DFT results

Within DFT-r2SCAN, Rh5InAl4 in P4/mmm is found to have a spectral extent of optical hyperbolicity of 0.00 eV and a ⟨ε_2^inter⟩ (800–2500 nm) of 25.